First-principles data

We ran LAK ΔSCF on r2SCAN geometries on an O atom (neighbours Zn at 1.85 Å (which has 3 O), Zn at 1.97 Å (5 O), In at 2.09 Å (5 O); 2.97 Å from the defect) at an O vacancy (charge +2; the missing O was bonded to 2 In, 1 Ga and 1 Zn; nearest metals Zn at 2.5 Å, In at 2.5 Å, Ga at 2.7 Å, In at 2.8 Å and Zn at 3.1 Å) in amorphous form of InGaZnO4 (remark: not checked against measurements; a learned potential made the glass; without the cell's charged background, about 0.2 eV higher per unit of positive charge) and found that its oxygen 1s core-level binding energy minus its mean value in the film without defects is -0.30 eV.
When an O atom (bonded to 2 Si at 1.63 to 1.65 Å with an angle of 120°; 5.2 Å from the defect's centre; 1.9 Å into the Si from the interface) at interstitial H (charge 0; spin moment 1 μB; 0.4 Å into the Si from the interface) in a stack of Si4O5N2-on-silicon system with (001) substrate orientation is calculated with r2SCAN ΔSCF on HSE06 geometries (remark: atoms' shifts narrowly missed their lab check; one small model of the interface; the mean of any spin-split line; includes this model's interface dipole), the core-level shift (CLS) of O 1s from its mean binding energy inside the pristine (defect-free) amorphous Si4O5N2 is -1.41 eV.
When an O atom (bonded to 3 Hf at 2.03 to 2.10 Å; 6.3 Å into the amorphous HfO2 from the interface) in a stack of monolayer MoS2 capped with amorphous HfO2 is calculated with r2SCAN ΔSCF on HSE06+D3(BJ) geometries (remark: atoms' shifts narrowly missed their lab check; one small model of the interface), the oxygen 1s binding energy minus its average over the interior of the amorphous HfO2 layer is -0.01 eV.
We ran HSE06 ΔSCF on r2SCAN geometries on a C interstitial in alpha-alumina (charge +4, atom: O with 1 C at 1.43 Å and 3 Al at 1.93 to 2.16 Å, 1.4 Å from the defect) (remark: such values missed their lab check; metastable, as the same atoms form a lower defect) and found that its O 1s XPS chemical shift relative to the defect-free host is 3.72 eV.
We ran PBEsol ΔSCF on HSE06 geometries on an O atom (bonded to 2 Si at 1.63 to 1.64 Å with an angle of 158°; 2.6 Å from the defect's centre; 0.1 Å into the Si from the Si/SiO2 interface at the channel's upper face) at interstitial H (charge 0; spin moment 1 μB; 0.2 Å into the Si from the Si/SiO2 interface at the channel's upper face) in a stack of HfO2/SiO2 on Si(001) (remark: atoms' shifts narrowly missed their lab check; one small model of the interface; the mean of any spin-split line; includes this model's interface dipole) and found that its O 1s core-level shift relative to the mean binding energy inside the defect-free amorphous SiO2 on the channel's upper face is -0.84 eV.
When an O atom (bonded to H and C, and to Hf of the surface; donating an H bond to O) of intact adsorbed MeOH on HfO2 (amorphous, 6.7 surface OH per nm²) (coverage 0.84 × 10¹⁴ cm⁻²) is calculated with r2SCAN ΔSCF on r2SCAN+rVV10 geometries (remark: not checked against measurements; one small patch, and a learned potential made the glass), the O 1s core-level shift (CLS) with respect to O bonded to H and C in gas-phase MeOH is -1.43 eV, the initial-state part of the O 1s shift (relative to O bonded to H and C in gaseous MeOH) is 0.61 eV and the final-state (screening) part of the O 1s shift (relative to O bonded to H and C in gaseous MeOH) is -2.04 eV.
When an O atom (neighbours Ga at 1.82 Å (which has 4 O), Zn at 1.92 Å (4 O), Zn at 1.95 Å (3 O); 3.47 Å from the defect) at an O vacancy (charge 0; the missing O was bonded to 2 In and 2 Zn; nearest metals Zn at 1.7 Å, In at 2.2 Å, In at 2.6 Å, Zn at 3.0 Å and Ga at 3.1 Å) in amorphous In-Ga-Zn-O (In:Ga:Zn = 1:1:2) is calculated with r2SCAN ΔSCF (remark: not checked against measurements; a learned potential made the glass), the oxygen 1s core-level binding energy minus its mean value in the film without defects is -0.58 eV.
When an O atom (neighbours Ga at 1.80 Å (which has 4 O), Ga at 1.91 Å (6 O), Ga at 1.94 Å (6 O)) in amorphous oxide of In and Ga in the atomic ratio 1:5 (melt-quench model no. 2, without defects) is calculated with r2SCAN ΔSCF (remark: not checked against measurements; a learned potential made the glass), the oxygen 1s core-level binding energy minus its mean value in the film without defects is -0.36 eV.
We ran HSE06 ΔSCF on an O atom (bonded to 1 H at 0.99 Å and 3 Hf at 2.13 to 2.67 Å; bonded to the added H; 2.6 Å into the amorphous HfO2 from the interface) at interstitial H (charge +1; 1.7 Å into the amorphous HfO2 from the interface) in a stack of a-HfO2-coated a-InGaZnO4 (remark: atoms' shifts narrowly missed their lab check; one small model of the interface) and found that its O 1s core-level shift relative to the same atom in the defect-free structure is 1.66 eV.
When an O atom (neighbours Zn at 1.93 Å (which has 4 O), Zn at 1.94 Å (4 O), In at 2.08 Å (5 O), In at 2.37 Å (6 O)) in amorphous In-Ga-Zn-O (In:Ga:Zn = 4:1:1) (melt-quench model no. 1, without defects) is calculated with LAK ΔSCF on r2SCAN geometries (remark: not checked against measurements; a learned potential made the glass), the oxygen 1s core-level binding energy minus its mean value in the film without defects is 0.17 eV.
When Sb on the Hf site in ordered Hf0.5Zr0.5O2 [Pc, #7] (polar orthorhombic phase, Hf and Zr in alternate (001) planes, charge -1, atom: O with 2 Zr at 2.09 to 2.20 Å, 1 Hf at 2.10 Å and 1 Sb at 2.56 Å, 2.6 Å from the defect) is calculated with PBEsol ΔSCF on r2SCAN geometries (remark: such values missed their lab check), the oxygen 1s core-electron binding energy minus its value at the same site in the defect-free lattice is -0.70 eV and the ΔEB(O 1s) relative to the perfect-crystal O site average is -0.47 eV.
When an O atom (bonded to 2 Si at 1.63 to 1.65 Å with an angle of 146°; 0.3 Å into the amorphous SiO2 from the interface) in a stack of amorphous SiO2 on rutile SnO2(101) is calculated with r2SCAN ΔSCF on HSE06 geometries (remark: atoms' shifts narrowly missed their lab check; one small model of the interface; includes this model's interface dipole), the core-level O 1s binding-energy shift (relative to the mean line inside the rutile SnO2) is 1.37 eV.
We ran r2SCAN ΔSCF on an O atom (neighbours Ga at 1.87 Å (which has 4 O), Zn at 1.93 Å (4 O), Zn at 2.00 Å (5 O), Zn at 2.01 Å (4 O)) in amorphous oxide of Ga and Zn in the atomic ratio 1:2 (melt-quench model no. 2, without defects) (remark: not checked against measurements; a learned potential made the glass) and found that its oxygen 1s core-level binding energy minus its mean value in the film without defects is -0.01 eV.
We ran r2SCAN ΔSCF on a random atom in amorphous form of In2O3 (pristine) (remark: not checked against measurements; a learned potential made the glass) and found that its XPS binding-energy shift of O 1s from the oxygen average in the defect-free film (highest value among 32 sites) is 0.77 eV, its dispersion (1 s.d.) of oxygen 1s core-level shifts among 32 sites is 0.33 eV, its mean O 1s binding energy of the 13 sites bound to 3 In minus that of all O atoms in the defect-free film is -0.26 eV and its mean O 1s binding energy of the 19 sites bound to 4 In minus that of all O atoms in the defect-free film is 0.21 eV.
When an O atom (in CO; bonded to C) of reacted Mo(CO)6 (split into C5MoO5 (on Mo and O) and CO (on Mo)) on Mo(110)-(2×1) with 0.5 ML of O in threefold hollow sites (coverage 0.89 × 10¹⁴ cm⁻²) is calculated with r2SCAN ΔSCF on r2SCAN+rVV10 geometries (remark: not checked against measurements; other products may be lower), the shift in oxygen 1s binding energy, referred to the vacuum level by adding the adsorbate-free surface's work function, from that of oxygen bonded to carbon in molybdenum hexacarbonyl vapor is -3.31 eV, the initial-state part of the O 1s shift (relative to O bonded to C in gaseous hexacarbonylmolybdenum, after adding the adsorbate-free surface's work function) is -0.34 eV and the final-state (screening) part of the O 1s shift (relative to O bonded to C in gaseous hexacarbonylmolybdenum, after adding the adsorbate-free surface's work function) is -2.97 eV.
We ran LAK ΔSCF on r2SCAN geometries on an added O atom (bonded to 2 Hf at 1.88 to 1.95 Å with an angle of 137°; 4.3 Å into the amorphous HfO2 from the electrode's outer plane) at interstitial O (4.3 Å into the amorphous HfO2 from the electrode's outer plane) in a stack of TiN(001)/a-HfO2/TiN(001) stack with 5.2 extra O atoms per nm² (remark: atoms' shifts narrowly missed their lab check; one small model of the interface; the stack has a lower, rebuilt form; includes a wider rearrangement of the stack; atoms move off their sites; the shift's zero is unsure by a few tenths of an eV) and found that its O 1s XPS peak shift toward higher binding energy relative to the mean line of defect-free a-HfO2 at 3–5.5 Å from the metal is -0.48 eV.
When an O atom (neighbours Ga at 1.83 Å (which has 4 O), In at 2.05 Å (5 O), In at 2.14 Å (6 O)) in amorphous In-Ga-Zn-O (In:Ga:Zn = 3:2:1) (melt-quench model no. 1, without defects) is calculated with LAK ΔSCF on r2SCAN geometries (remark: not checked against measurements; a learned potential made the glass), the oxygen 1s core-level binding energy minus its mean value in the film without defects is 0.11 eV.
When a random atom in amorphous oxide of In and Zn in the atomic ratio 1:1 (pristine) is calculated with LAK ΔSCF on r2SCAN geometries (remark: not checked against measurements; a learned potential made the glass), the mean O 1s binding energy of the 4 sites bound to 4 In minus that of all O atoms in the defect-free film is -0.14 eV, the O 1s core-level binding energy shift relative to the O average in the defect-free film, averaged over the 4 sites bonded to 1 In and 3 Zn is -0.06 eV, the ΔEB(Zn 2p) relative to the Zn average in the defect-free film (mean of 8 sites) is 0.06 eV, the shift in Zn 2p core-electron binding energy (ΔCEBE) from the Zn average of the film without defects, minimum of 8 sites is -0.32 eV, the XPS binding-energy shift of Zn 2p from the zinc average in the defect-free film (highest value among 8 sites) is 0.33 eV and the dispersion (1 s.d.) of zinc 2p core-level shifts among 8 sites is 0.23 eV.
When an O atom (bonded to 3 Hf at 2.05 to 2.10 Å; 1.5 Å into the amorphous HfO2 from the interface) in a stack of amorphous La2O3 on amorphous HfO2 is calculated with HSE06 ΔSCF (remark: atoms' shifts narrowly missed their lab check; one small model of the interface; includes this model's interface dipole), the oxygen 1s binding energy minus its average over the interior of the amorphous La2O3 layer is 1.30 eV.
When an O atom (bonded to 1 Si at 1.62 Å and 2 Hf at 2.12 to 2.23 Å; at the interface) in a stack of monoclinic HfO2(001) on amorphous SiO2 is calculated with r2SCAN ΔSCF on HSE06 geometries (remark: atoms' shifts narrowly missed their lab check; one small model of the interface), the O 1s core-electron binding energy (CEBE) minus its mean inside the monoclinic HfO2 is 0.62 eV.
We ran r2SCAN ΔSCF on r2SCAN+rVV10 geometries on an O atom (in CH3O3S; bonded to S; accepting 2 H bonds from O) of the adsorbed product of the step OH* + MeSO3H → O3SMe* + H2O on (101) face of alpha-cristobalite SiO2 carrying 4.9 hydroxyls per square nanometre as single silanols (coverage 0.61 × 10¹⁴ cm⁻²) (remark: not checked against measurements; the product may have lower forms) and found that its O 1s CLS w.r.t. the S-bound O site of gas-phase MsOH is -0.01 eV, its initial-state part of the O 1s shift (relative to O bonded to S in gaseous MeSO3H) is 0.98 eV and its final-state (screening) part of the O 1s shift (relative to O bonded to S in gaseous MeSO3H) is -0.99 eV.
When a vacancy–Si defect pair (V(La)–Si(La)) in A-lanthanum oxide (charge -2, atom: O with 3 La at 2.28 to 2.31 Å, 2.5 Å from the defect) is calculated with r2SCAN ΔSCF (remark: such values missed their lab check), the oxygen 1s core-electron binding energy minus its value at the same site in the defect-free lattice is -0.59 eV, the ΔEB(O 1s) relative to the perfect-crystal O site average is -0.46 eV, the initial-state contribution to the O 1s core-level shift relative to the same site in the perfect crystal is -0.57 eV and the final-state relaxation contribution to the O 1s BE shift from the perfect-lattice value at the same site is -0.02 eV.
When an O atom (bonded to H and C; donating an H bond to O) of intact adsorbed acetic acid on Ir(111)-(2×2)-O (θ = 1/4, fcc sites) (coverage 0.98 × 10¹⁴ cm⁻²) is calculated with PBEsol ΔSCF on r2SCAN+rVV10 geometries (remark: not checked against measurements; at best metastable, as a reacted form is lower), the O 1s BE shift (adsorbate-free surface WF added, ref. O bound to H and C in AcOH gas) is -1.27 eV.
When an O atom (bonded to 3 Al at 1.74 to 1.94 Å; 1.3 Å into the amorphous Al2SiO5 from the interface at the N face (000-1) of GaN) in a stack of Al2SiO5/GaN(0001) is calculated with PBEsol ΔSCF on HSE06 geometries (remark: atoms' shifts narrowly missed their lab check; one small model of the interface), the oxygen 1s binding energy minus its average over the interior of the amorphous Al2SiO5 layer is -0.11 eV, the ΔEB(O 1s, initial state) relative to the amorphous Al2SiO5 interior mean is 0.25 eV and the O 1s final-state shift vs. the mean BE inside the a-Al2SiO5 layer is -0.36 eV.
When Si on Ge's site next to a vacancy of O in rutile GeO2 [P42/mnm] (charge 0, atom: O with 1 Si at 1.67 Å and 2 Ge at 1.90 Å, 1.7 Å from the defect) is calculated with r2SCAN ΔSCF (remark: such values missed their lab check), the O 1s XPS chemical shift relative to the defect-free host is 0.74 eV, the initial-state component of the oxygen 1s XPS chemical shift, referenced to the defect-free host is 0.41 eV and the screening contribution to the O 1s binding-energy shift with respect to the pristine crystal is 0.33 eV.
When an O atom (neighbours Ga at 1.89 Å (which has 3 O), Zn at 1.98 Å (4 O), Zn at 2.06 Å (5 O), Zn at 2.08 Å (5 O); 2.72 Å from the defect) at an O vacancy (charge 0; the missing O was bonded to 3 Ga; nearest metals Ga at 1.4 Å, Ga at 1.6 Å, Ga at 3.3 Å, Zn at 3.3 Å and Zn at 3.3 Å) in amorphous In-Ga-Zn-O (In:Ga:Zn = 1:3:2) is calculated with LAK ΔSCF on r2SCAN geometries (remark: not checked against measurements; a learned potential made the glass), the oxygen 1s core-level binding energy minus its mean value in the film without defects is -0.49 eV.
When an O atom (bonded to 1 Si at 1.53 Å; 0.0 Å from the defect's centre; 3.6 Å into the amorphous SiO2 from the interface) at an O dangling bond (backed by one Si) (charge -1; 3.6 Å into the amorphous SiO2 from the interface) in a stack of SiO2-covered Si(110) (model #2) is calculated with r2SCAN ΔSCF on HSE06 geometries (remark: atoms' shifts narrowly missed their lab check; one small model of the interface), the core-level shift (CLS) of O 1s from its mean binding energy inside the pristine (defect-free) amorphous SiO2 is -4.91 eV.
We ran r2SCAN ΔSCF on an O atom (of a hydroxyl; neighbours Ga at 1.90 Å (which has 4 O), Zn at 2.14 Å (4 O), Zn at 2.33 Å (4 O); H at 0.989 Å; 0.99 Å from the defect) at interstitial H (charge +1; as a hydroxyl; nearest metals Ga at 2.4 Å, Ga at 2.6 Å, Zn at 2.6 Å, Zn at 2.6 Å and Zn at 2.6 Å) in amorphous oxide of Ga and Zn in the atomic ratio 1:1 (remark: a learned potential made the glass; includes a lasting rearrangement of the glass; without the cell's charged background, about 0.2 eV higher per unit of positive charge) and found that its oxygen 1s core-level binding energy minus its mean value in the film without defects is 1.15 eV.
When an O atom (bonded to 3 W of the surface; one of 3 alike) of reacted O3 (split into 3 × O (on W)) on bare W(110) (coverage 0.88 per nm²) is calculated with PBEsol ΔSCF on r2SCAN+rVV10 geometries (remark: not checked against measurements; other products may be lower), the O 1s core-level shift (CLS) in binding energy from O bonded to O in the free O3 molecule, after addition of the adsorbate-free work function is -6.09 eV.
We ran HSE06 ΔSCF on r2SCAN geometries on an O atom (neighbours Ga at 1.90 Å (which has 3 O), Ga at 2.14 Å (4 O), In at 2.19 Å (6 O), In at 2.37 Å (6 O); 2.61 Å from the defect) at an O vacancy (charge 0; the missing O was bonded to 1 In and 2 Ga; nearest metals Ga at 1.6 Å, Ga at 1.9 Å, In at 2.0 Å, Ga at 3.2 Å and In at 3.2 Å) in amorphous oxide of In and Ga in the atomic ratio 3:1 (remark: not checked against measurements; a learned potential made the glass) and found that its oxygen 1s core-level binding energy minus its mean value in the film without defects is -0.05 eV.
When an O atom (neighbours Zn at 1.92 Å (which has 4 O), Ga at 1.97 Å (5 O), In at 2.06 Å (5 O); 2.42 Å from the defect) at an O vacancy holding one H (charge -1; as H on metal; the missing O was bonded to 2 In and 2 Zn; nearest metals Zn at 1.9 Å, In at 1.9 Å, Zn at 2.3 Å, In at 2.6 Å and Zn at 3.7 Å) in amorphous In-Ga-Zn oxide (In:Ga:Zn = 2:1:3) is calculated with LAK ΔSCF on r2SCAN geometries (remark: not checked against measurements; a learned potential made the glass; it may ionize in a larger cell; metals trap two of the electrons, and in HSE06 such forms are almost never as stable as charge +1; without the cell's charged background, about 0.2 eV higher per unit of positive charge), the oxygen 1s core-level binding energy minus its mean value in the film without defects is -0.83 eV.
When an O atom (neighbours Ga at 1.86 Å (which has 5 O), Ga at 2.05 Å (5 O), In at 2.13 Å (5 O); 1.92 Å from the defect) at an O vacancy (charge +2; the missing O was bonded to 3 Ga; nearest metals Ga at 1.8 Å, Ga at 2.1 Å, Ga at 2.3 Å, In at 2.8 Å and Ga at 3.3 Å) in amorphous In-Ga-Zn-O (In:Ga:Zn = 1:4:1) is calculated with LAK ΔSCF on r2SCAN geometries (remark: not checked against measurements; a learned potential made the glass; includes a lasting rearrangement of the glass; without the cell's charged background, about 0.2 eV higher per unit of positive charge), the oxygen 1s core-level binding energy minus its mean value in the film without defects is -0.13 eV.